Calculated properties

Calculations on vanadium (V, which isn't a vacancy) on Ga's site in beta-Ga2O3 (C2/m) (on the Ga site with 6 O neighbours at a mean 2.00 Å, net spin 0 μB at charge +2 and 1 μB at charge +1, in a metastable form at charge +2) with HSE06 yield a configuration-coordinate difference ΔQ between the q = +2 and q = +1 equilibrium geometries of 2.83 amu^½ Å and a maximum atomic displacement between charge states +2 and +1 of 0.15 Å.
With ωB97X-D3(BJ), we obtain for the protolytic elimination of HCl from SiCl<sub>3</sub>I + HI to form SiCl<sub>2</sub>I<sub>2</sub> in the gas phase a Si–I internuclear separation for the new bond in the first-listed product of 2.39 Å, a Mayer bond order of the first product's new silicon–iodine bond of 1.23, a Hirshfeld stockholder charge on the first product's silicon atom of 0.24 e, a length of the newly formed H–Cl bond in the second product of 1.28 Å and a Mayer bond order of the second product's new hydrogen–chlorine bond of 0.99.
Calculations on the reaction Al(CH3)2Cl* → Al(CH3)2* + Cl* on Al-terminated θ-CuAl2(001) precovered with 2.2 hfac per nm² (1.83 nm² cell, hfac: hexafluoroacetylacetonate) with r²SCAN+rVV10//rev-vdW-DF2 (remark: the same calculation in rev-vdW-DF2 missed its lab check on clean surfaces' barriers; the layer rearranges into a lower form than its reference; the layer has a lower arrangement that the search missed; the surface itself rearranges; counts from the reactant's rearranged layer; the top may be too high, as its layer is in a higher form than the reactant's; the search may have missed a lower arrangement of the layer) yield a transition-state energy relative to the adsorbed reactant of 0.51 eV.
With DD-r²SCAN, we obtain for a complex of a missing O atom and Zr incorporated on the Y sublattice in cubic yttria (Ia-3, no. 206) (lowest-energy configuration for each charge state) (remark: the supercell may bias an open shell's anisotropy; not checked against measurements) a lowest (most negative or least positive) strain derivative of the formation energy among defect orientations, (001) biaxial tension, q = 0 of 19 meV/%, a largest (most positive or least negative) strain derivative of the formation energy among defect orientations, (001) biaxial tension, q = 0 of 35 meV/%, a minimum ∂E<sub>form</sub>/∂ε over orientations, uniaxial tension along [110] with lateral relaxation, charge state 0 of -7 meV/% and a highest slope of formation energy vs. tensile strain among defect orientations, uniaxial stress along [110], charge 0 of 36 meV/%.
Calculations on the etch step CH3Cl(g) → CH3 (on 1 S) + Cl (on 1 Zn) (CH3Cl breaking its C-Cl bond) on bare zinc-blende ZnS(110) (1.22 nm² cell) with RPBE//r²SCAN+rVV10 (remark: not checked against measurements) yield an adsorption energy E<sub>ads</sub> prior to reaction, with negative values for exothermic adsorption of 0.05 eV and a ΔE from the separated reactants to the product of 0.10 eV.
Calculations on interstitial Fe diffusion in ZrB<sub>2</sub> (zirconium diboride) (P6/mmm, no. 191) with PBEsol on r²SCAN geometries (remark: not checked against measurements) yield a migration energy in the (001) plane of 1.05 eV, a barrier to long-range 3D migration of 1.54 eV, a relative energy of the true interstitial configuration, referenced to the most stable configuration with the atom on a host site of 0.47 eV and an activation energy for migration as a true interstitial, with no stop on a host atom's site of 0.58 eV.
Calculations on the band of the Si-N stretch of NH2 bonded to Si (one mode per cell) at the reacting site after the step N-H* + SiMe2(NMe2)2 → N-SiMe(NMe2)2* + CH4 on β-Si<sub>3</sub>N<sub>4</sub>(0001) functionalized with NH<sub>2</sub> at 6.0/nm² and NH at 6.0/nm² (A<sub>cell</sub> = 1.5 nm²) with PBEsol (remark: such values missed their lab check in r2SCAN+rVV10; the product may have lower forms) yield a harmonic frequency ω of 836 cm^-1.
Calculations on a Si atom (in C6H18SbSi2Sn; bonded to 3 C and Sb; one of 2 alike) of the adsorbed product of the step O-SnCl* + Sb(SiMe3)3 → O-Sn(Sb(SiMe3)2)* + SiMe3Cl (earlier: SnCl2 binds at O-H and loses Cl as HCl) on (101)-oriented α-cristobalite SiO<sub>2</sub> with a single-silanol surface concentration of 4.9 × 10¹⁴ cm⁻² (surface concentration Γ = 0.61 nm⁻²) with r²SCAN ΔSCF on r²SCAN+rVV10 geometries (remark: its lab check passed, but had no case like this; the product may have lower forms; less sure, as electrons probably drifted into a level that the hole pulls down) yield a Si 2p3/2 binding energy (referenced to the vacuum level of the adsorbate-free surface, calibrated to one measured line) of 105.16 eV, a Si 2p3/2 core-level shift with respect to the substrate line of -3.48 eV and a final-state term of ΔE<sub>B</sub>(Si 2p3/2) relative to the substrate peak of -1.13 eV.
With rev-vdW-DF2, we obtain for an ordered monolayer of the carboxylic acid C7H6O2 (R-COOH → RCOO* + H*, R = phenyl, H* on a surface anion) on bare tetragonal SrTiO3(001), SrO-ended (grafting density 3.3 molecules/nm², 1 per simulation cell) (remark: not checked against measurements) a reaction energy per molecule relative to the uncoated surface and gas-phase molecules (negative = favorable) of -2.47 eV and an areal reaction energy ΔE/A (uncoated surface and gas as reference, ΔE < 0 favorable) of -8.1 eV/nm².
Calculations on a single Sb adatom on clean RuAl(110) with rev-vdW-DF2 (remark: the same calculation in r2SCAN+rVV10 missed its lab check on barriers) yield a lowest-barrier direction's hop activation energy of 0.672 eV.
Calculations on an O atom (bonded to 4 In; 3.73 Å from the defect) at interstitial H (charge +1; as a hydroxyl; nearest metals Zn at 2.3 Å, In at 2.4 Å, In at 2.6 Å, In at 2.7 Å and In at 3.5 Å) in amorphous phase of In-Ga-Zn-O with 3:2:1 cation stoichiometry with r2SCAN (remark: such values missed their lab check; a learned potential made the glass) yield a ¹⁷O NMR quadrupolar coupling parameter C_Q of -1.58 MHz and a quadrupolar asymmetry parameter η<sub>Q</sub> of 0.72.
With binary-encounter-Bethe (BEB) theory on G0W0 levels//ωB97X-D3(BJ), we obtain for gaseous ZrCp(NH2) (name: amido(cyclopentadienyl)zirconium) (remark: not checked against measurements) a total electron impact ionisation cross-section at 50 eV of 21.3 Å², a total electron impact ionisation cross-section at 70 eV of 21.9 Å², a total electron impact ionisation cross-section at 100 eV of 20.8 Å², a total electron impact ionisation cross-section at 200 eV of 16.1 Å², a total electron impact ionisation cross-section at 500 eV of 9.31 Å² and a total electron impact ionisation cross-section at 1000 eV of 5.61 Å².
Calculations on a V_Ge center in the near-interface region of SiO<sub>2</sub>-on-Si<sub>0.5</sub>Ge<sub>0.5</sub>(001) with Si<sub>0.5</sub>Ge<sub>0.5</sub> strained in plane to Si (6.2 Å from interface 2 on the Si<sub>0.5</sub>Ge<sub>0.5</sub> side, at a site with 2 Ge and 2 Si nearest neighbours) with HSE06 (remark: one site in one model; one charge is only metastable; a nearby site is lower; a lower state of another sort isn't counted; not converged with the cell's size; this method missed its lab check; includes rebonding) yield an optical (vertical) defect level for charge -2 → -3, referenced to the valence band edge of Si<sub>0.5</sub>Ge<sub>0.5</sub> of 1.39 eV, an E(q = -3, geometry of q = -2) − E(q = -3, relaxed geometry) of 0.13 eV, an optical (vertical) defect level for charge -3 → -2, referenced to the valence band edge of Si<sub>0.5</sub>Ge<sub>0.5</sub> of 0.97 eV, an E(q = -2, geometry of q = -3) − E(q = -2, relaxed geometry) of 0.28 eV and a configuration-coordinate difference ΔQ between the -2 and -3 charge states of 8.1 amu^½ Å.
With r²SCAN with semicore states, we obtain for an O atom (bonded to 2 Ga and 1 Zn at 1.84 to 1.97 Å) in amorphous Ga-Zn mixed oxide with a molar Ga-to-Zn ratio of 1:1 (defect-free quenched configuration #7) (remark: such values missed their lab check; a learned potential made the glass) a ¹⁷O NMR quadrupolar coupling parameter C_Q of 4.55 MHz.
With rev-vdW-DF2, we obtain for the reaction AlH(CH3)Cl* → Al(CH3)Cl* + H* on Al-terminated Ni2Al3(10-11) an Al-H bond length in the transition state (breaking bond) of 3.22 Å, an imaginary frequency of the transition state (magnitude, rigid slab) of 47 cm^-1, a net Bader charge of the adsorbate at the transition state of -1.37 e and a ZPVE correction to the forward barrier height of -0.03 eV.
With r²SCAN+rVV10 with HSE06 band edges, we obtain for a Mo interstitial in clausthalite (lead selenide) (Δμ<sub>i</sub> = 0 for all elements, relative to the elemental phases) (remark: a lower state may be missing; not checked against measurements) a formation energy with the Fermi level at midgap of 2.84 eV and a defect charge state q (E<sub>F</sub> at midgap) of 3 e.
Calculations on Ni on Ge's site at the 90° Shockley partial in Ge (Fd-3m) (Burgers vector 1/6⟨112⟩, line along ⟨110⟩, glide plane (111), core structure: glide set, with the single-period reconstruction, one defect per 16.1 Å of line) with r2SCAN yield a Ni nearest-neighbour distance at the dislocation core (q = -1) of 2.27 Å, a net atomic charge of Ni at the dislocation core from Löwdin population analysis, charge state -1 of 0.59 e, a Hirshfeld μ(Ni), core site, charge state -1 of 0.42 Bohr magnetons, a distance r from the core center, most stable site, charge state -1 of 1.3 Å and an excess Voronoi cell volume in the defect-free core at its preferred segregation site (charge state -1) of -0.6 %.
Calculations on a Si dangling bond (backed by three Si, a model of the Pb1 centre) near the interface of SiO2 on Si(001) (model 2) (1.1 Å into the Si from interface 2, total charge 0, reaction: Si• + HF → Si-F + H) with RPBE (remark: one path at one site in one model; an end point may not be fully relaxed; not checked against measurements) yield an E(separated products) − E(separated reactants) of 0.82 eV.
Calculations on an In atom (with a share of the trapped electrons; neighbours O at 2.14, 2.15, 2.18 and 2.32 Å; nearest metal Ga at 2.68 Å; 4.67 Å from the defect) at an O vacancy holding one H (charge -1; as H on metal; the missing O was bonded to 3 Ga; nearest metals Ga at 2.0 Å, Ga at 2.0 Å, Ga at 2.6 Å, In at 3.2 Å and Ga at 3.3 Å) in amorphous In-Ga oxide (In:Ga = 1:2) with HSE06 ΔSCF on r²SCAN geometries (remark: not checked against measurements; a learned potential made the glass; metals trap two of the electrons, and in HSE06 such forms are almost never as stable as charge +1; without the cell's charged background, about 0.2 eV higher per unit of positive charge) yield an In 3d chemical shift in binding energy, referenced to the average of all In sites in the defect-free film of -0.74 eV.
With HISS, we obtain for defect complex of an oxygen vacancy and an added sulfur atom near the a-HfO<sub>2</sub>/a-In<sub>3</sub>GaZn<sub>2</sub>O<sub>8</sub> heterointerface (0.5 Å from interface 1 on the amorphous In<sub>3</sub>GaZn<sub>2</sub>O<sub>8</sub> side) (remark: one site in one model; includes a wider rearrangement of the stack; the same calculation in HSE06 missed its lab check) an E(+6/0) − E<sub>V</sub>, with E<sub>V</sub> of amorphous In<sub>3</sub>GaZn<sub>2</sub>O<sub>8</sub> of 2.07 eV.
With PBEsol, we obtain for the band of the skeletal bend at B bonded to two F and two Rh (mixed with the antisymmetric Rh-B stretch of B bonded to two F and two Rh; the lower in wavenumber of 2 such; one mode per cell) at the reacting site before the step F* + BF2* → BF3 (earlier: BF3 dissociates at its bond to F) on bare Rh(111) (1.0 nm² cell) (remark: not checked against measurements) an integrated IR absorption intensity per cell, polarised along the surface normal of 0.4 km/mol.
Calculations on Nb on W's site beside C on Se's site in free-standing monolayer 2H-WSe2 with HSE06 (remark: such sites, shapes and spins missed their lab check) yield a Bader charge on Nb (q = -1) of 1.58 e, a distance from C to the nearest W atom, charge state q = -1 of 2.02 Å, a Bader charge on C (q = -1) of -1.11 e, a net spin magnetic moment (q = -2) of 1 Bohr magnetons, a distance from Nb to the nearest C atom, charge state q = -2 of 2.09 Å and a Bader charge on Nb (q = -2) of 1.58 e.
Calculations on one P atom captured by the Al monovacancy in Al<sub>3</sub>Ru<sub>2</sub> (I4/mmm, no. 139) (symmetry-distinct Al site of lowest energy, 5 P–Ru and 5 P–Al contacts, vacancy creation included, P2 gas and elemental Al as reservoirs) with r2SCAN (remark: not checked against measurements) yield a heat of solution without zero-point correction of -1.05 eV and a solution energy E<sub>sol</sub> including zero-point energy of -1.02 eV.
Calculations on Ag incorporated on the Al sublattice in wurtzite aluminum nitride (P6<sub>3</sub>mc, no. 186) (charge +1, spin 3/2, about C3v symmetry, nucleus: Al with 4 N at 1.88 to 1.89 Å, 3.14 Å from the atom with the most spin, mean of 3 alike) with PBEsol on HSE06 geometries (remark: the isotropic part lacks core polarization) yield a ²⁷Al isotropic hyperfine coupling constant of -2.84 MHz and a b(²⁷Al) = (A<sub>∥</sub> − A<sub>iso</sub>)/2 of 0.48 MHz.
With r²SCAN ΔSCF on r²SCAN+rVV10 geometries, we obtain for a C atom (bonded to 3 H and Si; one of 2 alike) of intact adsorbed SiMe2(NMe2)2 on clean Cu(100) surface (surface concentration Γ = 0.99 nm⁻²) (remark: its lab check passed, but had no case like this; the hole is probably overscreened in this small cell) a C 1s binding energy (referenced to the Fermi level, calibrated to one measured line) of 284.87 eV.
Calculations on a complex of S incorporated on the O sublattice and N incorporated on the O sublattice in monoclinic hafnia (P2<sub>1</sub>/c, no. 14) (charge 0, spin 1/2, on the O site with 4 Hf at a mean 2.20 Å and the O site with 3 Hf at a mean 2.08 Å, about C1 symmetry, nucleus: S with 5 Hf at 2.43 to 3.07 Å, 1 N at 2.49 Å and 3 O at 2.62 to 2.72 Å, part of the defect, 2.49 Å from the atom with the most spin) with r²SCAN on HSE06 geometries (remark: this charge is never the stable one; the isotropic part lacks core polarization) yield an A<sub>iso</sub>(³³S) of 78.3 MHz and an anisotropic ³³S hyperfine parameter b (A∥ = a + 2b) of 39.7 MHz.
Calculations on an O atom (neighbours Ga at 1.82 Å (which has 4 O), Ga at 1.83 Å (4 O), In at 2.32 Å (6 O)) in amorphous In-Ga-Zn oxide (In:Ga:Zn = 2:3:1) (defect-free, quenched sample 5, 1 eV broadening, energy scale calibrated to ZnO's measured peak) with LAK with a full core hole on r²SCAN geometries (remark: such values missed their lab check; a learned potential made the glass) yield an O K-edge absorption onset at a cross section of 0.25 Mb of 532.49 eV, a center of mass of the O K-edge XAS spectrum between 528 and 548 eV of 538.32 eV, an O K-edge NEXAFS peak position (1st of 3) of 534.5 eV, an O K-edge absorption peak energy (2nd of 3 peaks) of 536.7 eV and a position of the 3rd of 3 oxygen K-edge X-ray absorption peaks of 538.4 eV.
With harmonic transition-state theory on optB88-vdW//rev-vdW-DF2, we obtain for the elementary step SiH<sub>3</sub>Cl* → SiH<sub>3</sub>* + Cl* on NiSi(111) (Ni/Si termination) precovered with 1.9 cyclopentadienyl (Cp) per nm² (lateral cell area: 1.54 nm²) (remark: the same calculation in rev-vdW-DF2 missed its lab check on clean surfaces' barriers; an adsorbed state may be short-lived) a log10 of the forward rate coefficient in s⁻¹ at 200 °C of 10.2, a log10 of the forward rate coefficient in s⁻¹ at 300 °C of 10.6 and a log10 of the forward rate coefficient in s⁻¹ at 400 °C of 10.8.
Calculations on a Ga atom (bonded to 4 O at 1.79 to 1.89 Å) in amorphous phase of In-Ga-Zn-O with 1:3:6 cation stoichiometry (defect-free quenched configuration #5) with r²SCAN with semicore states (remark: such values missed their lab check; a learned potential made the glass; the sign means little, as η is near 1) yield a quadrupole interaction constant C_Q of the ⁷¹Ga nucleus of -22.3 MHz.
With PBEsol on HSE06 geometries, we obtain for a complex of a missing B atom and C incorporated on the B sublattice in h-boron nitride (P6<sub>3</sub>/mmc, no. 194) (at the measured lattice, charge -1, spin 1/2, about Cs symmetry, nucleus: C with 3 N at 1.27 to 1.42 Å, part of the defect, 3.0 Å from the atom with the most spin) an isotropic ¹³C hyperfine coupling constant of -0.86 MHz, a dipolar part of the ¹³C hyperfine interaction, (A∥ − A<sub>iso</sub>)/2 of 0.53 MHz and a spin-up minus spin-down electron count in the atom's Voronoi cell of -0.001 electrons.
Calculations on the gas-phase reaction Hf(CH3O)(MeCp)2(CH3) + Si(O)(OSiH3)2 → Hf(OSi(CH3)(OSiH3)2)(CH3O)(MeCp)2 (second reactant: a molecular model of a silanone, which is an Si=O; surface modeled: silica) with ωB97M-V//ωB97X-D3(BJ) (remark: not checked against measurements) yield a H(products) − H(reactants) at 298 K of -394.1 kJ mol⁻¹, a Gibbs free energy change for the reaction at 100 °C and 1 bar of -314.3 kJ mol⁻¹, a Gibbs free energy change for the reaction at 200 °C and 1 bar of -292.8 kJ mol⁻¹, a Gibbs free energy change for the reaction at 300 °C and 1 bar of -271.4 kJ mol⁻¹ and a Gibbs free energy change for the reaction at 400 °C and 1 bar of -250.1 kJ mol⁻¹.
With DD-PBE0 on HSE06 geometries, we obtain for Ge incorporated on the P sublattice in cubic gallium phosphide (charge 0, spin 1/2, about C1 symmetry, nucleus: P with 4 Ga at 2.36 to 2.39 Å, 3.81 Å from the atom with the most spin) (remark: sensitive to the k-mesh; the isotropic part lacks core polarization) an isotropic hfcc a(³¹P) of 23.9 MHz and a dipolar ³¹P hyperfine coupling T (A∥ = A<sub>iso</sub> + 2T) of 19.5 MHz.